Calculated properties

r²SCAN on HSE06 geometries gives the complex formed by hafnium-site niobium and hafnium-site aluminum in monoclinic hafnium dioxide (P2_1/c) (charge -1, spin 1/2, about C1 symmetry, nucleus: Nb with 7 O at 2.02 to 2.25 Å, part of the defect and with the most spin) (remark: transition-metal guests' couplings missed their lab check; much of the isotropic part may be the PAW potential's error; the PAW potential put a test molecule's isotropic part far off; the orbital term is left out, and may be large; in a test radical the isotropic part was over 25% off the all-electron value) an isotropic ⁹³Nb hyperfine coupling a of -270 MHz.